## ordered In0.125Al0.875N (No. 8), bismuth at the indium position, chemically ordered alloy
hybrid DFT (HSE06) results
d_NN(Bi–N) at q = +2: 2.05 Å
magnitude of the Bi displacement from its lattice site for defect charge +2: 0.01 Å
d_NN(Bi–N) at q = +1: 2.12 Å
magnitude of the Bi displacement from its lattice site for defect charge +1: 0.04 Å
d_NN(Bi–N) at q = 0: 2.17 Å
magnitude of the Bi displacement from its lattice site for defect charge 0: 0.09 Å

## h-boron nitride, bismuth at the boron position
DD-RSH-CAM results
d_NN(Bi–N) at q = +1: 2.06 Å
magnitude of the Bi displacement from its lattice site for defect charge +1: 0.99 Å
d_NN(Bi–N) at q = 0: 2.05 Å
magnitude of the Bi displacement from its lattice site for defect charge 0: 0.90 Å
d_NN(Bi–N) at q = -2: 2.11 Å
magnitude of the Bi displacement from its lattice site for defect charge -2: 1.12 Å